Simulation summary

When the removal of one surface atom as SiCl2(g) on Si0.5Ge0.5(100)-(2×1), with one Cl on each dimer atom, after adsorbing 13.1 O per nm² (1.23 nm² cell) is calculated with RPBE//r2SCAN+rVV10 (remark: not checked against measurements; a rebuilt layer, which a real surface needn't reach; an upper bound; one random arrangement of the alloy), the removal energy (at the easiest site found, with any ligands taken from the surface) is 3.59 eV.
We ran r2SCAN+rVV10 on a 4-atom Zn cluster on bare TiN(111), ending in Ti (lowest form found, unreacted with the surface) (remark: this method missed its lab check; a larger cell may hold a lower, longer shape; the slab's magnetism may be an artefact) and found that its binding energy per atom against isolated adatoms (positive if bound) is 0.18 eV, its energy to detach one atom as an isolated adatom is 0.36 eV, its energy per atom relative to the bulk metal is -0.41 eV, its binding energy per atom against free atoms (positive if bound) is 2.10 eV and its energy to split into adsorbed clusters of 2 and 2 atoms is 0.41 eV.
We ran ωB97M-V//ωB97X-D3(BJ) on the gas-phase dissociative electron attachment e⁻ + SnF2I → SnFI⁻ + F (remark: not checked against measurements) and found that its thermochemical threshold energy at 0 K is 1.41 eV.
When interstitial Fe next to interstitial H in diamond cubic Si in Fd-3m (charge +1, spin 1, about Cs symmetry, nucleus: Si with 4 Si at 2.35 to 2.38 Å and 1 Fe at 2.83 Å, 2.83 Å from the atom with the most spin, mean of 2 alike) is calculated with DD-PBE0 on HSE06 geometries, the net spin on the atom (in its Voronoi cell) is -0.005 electrons.
When Hf0.5Zr0.5O2 in the orthorhombic Pbcn structure with 6.25% Gd and 6.25% Ta substitution on the cation sublattice (relaxed lattice parameters and positions (zero stress), one Hf14Zr14Gd2Ta2O64 SQS, no configurational averaging) is calculated with r²SCAN (remark: not checked against measurements), the shortest edge of the pseudocubic cell is 4.970 Å, the middle edge of the pseudocubic cell is 5.233 Å and the longest edge of the pseudocubic cell is 5.739 Å.
When C on O's site next to Mg on Zr's site in monoclinic ZrO2 in P21/c (charge +2, on the O site with 3 Zr at 2.05 to 2.16 Å) is calculated with r²SCAN (remark: such values missed their lab check), the initial-state O 1s binding-energy shift from the perfect crystal (one atom 4.1 Å from the defect's centre) is 0.77 eV.
We ran PBEsol on HSE06 geometries on a nearest-neighbor Sn_Ga–V_Ga pair in IGZO in P2/m, no. 10 (Ga and Zn ordered in rows, charge -1, spin 1/2, about C1 symmetry, nucleus: O with 1 Ga at 1.88 Å and 1 Zn at 1.99 Å, with the most spin) (remark: this charge is never the stable one) and found that its isotropic ¹⁷O hyperfine coupling a is -19.9 MHz, its axial ¹⁷O hyperfine coupling b (A∥ = a + 2b) is -73.4 MHz, its quadrupole coupling eQVzz/h of ¹⁷O is -6.73 MHz and its net spin on the atom (in its Voronoi cell) is 0.495 electrons.
When P_O in α-quartz silica (total magnetic moment 0 μB for q = +5 and 1 μB for q = +4) is calculated with r²SCAN (remark: it has rearranged away from the named sites; an unsure charge correction; such energies were too low in their lab check), the vertical emission energy if radiative (electron capture at charge +5) is 3.71 eV and the vertical photoionization energy (hole release from charge +5) is 2.90 eV.
When praseodymium-doped HfO2 in the polar Pca2_1 phase, Pr on 12.5% of cation sites with compensating V_O on 3.12% of O sites (zero stress, single Hf28Pr4O62 SQS, single domain, axis 1 ∥ long axis, axis 3 ∥ P (fluorite reference)) is calculated with HSE (remark: not checked against measurements; the polar phase is strongly distorted), the piezoelectric constant e33 is -0.56 C/m², the piezoelectric constant e31 is -0.71 C/m², the piezoelectric constant e32 is -0.70 C/m², the piezoelectric constant e15 is 0.07 C/m² and the piezoelectric constant e24 is 0.58 C/m².
We ran PBE0-D3(BJ)//ωB97X-D3(BJ) on electron-impact dissociative attachment of WH3 gas forming WH2 and H⁻ (remark: not checked against measurements) and found that its thermochemical threshold energy at 0 K is 2.21 eV.
We ran a mean-field microkinetic model on optB88-vdW//rev-vdW-DF2 (worse than guessing on published processes) on thermal ALD of RhSi on Si-terminated MnP-type RhSi(011) (axes b < a < c) from Rh(CH2CHCH2)(CO)2, then SiH3Cl (doses: 10 Pa for 2 s then 100 Pa for 10 s, with 5 s purges) (remark: this model missed its lab check; growth from the precursor alone may be false; the model has no sink for the precursor's carbon, so any that stays limits growth; some by-products' volatility is assumed; a dose's limit may be the assumed depth at some temperatures) and found that its lowest temperature of the ALD window (scanned from 50 to 400 °C) is 200 °C.
We ran PBEsol ΔSCF on r2SCAN+rVV10 geometries on a C atom (in C2H3O; bonded to O and C, and to N of the surface) of reacted acetic acid (split into C2H3O (on N and Si) and OH (on Si)) on bare (0001)-oriented β-Si3N4 surface (coverage = 0.67/nm2) (remark: its lab check passed, but had no case like this; the surface is metastable, as it has a lower form; other products may be lower; less sure, as electrons probably drifted into a level that the hole pulls down) and found that its core-level C 1s binding energy (from the vacuum level of the adsorbate-free surface, calibrated to one measured line) is 293.73 eV.